formula; symmetry; functional; electron Frohlich coupling; electron polaron binding [meV]; electron polaron mass [m_e]; hole Frohlich coupling; hole polaron binding [meV]; mean longitudinal polar phonon [meV]
ZnCd2Se3; Imm2, orthorhombic; r2SCAN+rVV10 and r2SCAN; 0.370; 10; 0.11; 0.824; 22; 27